Computed values

Crystal; Symmetry; Functional; ΔE_f [eV/atom]
RbLaO2; P63/mmc, No. 194; DFT (PBE); -2.58
K2AgCuCl6; P21/c; r2SCAN+rVV10; -1.37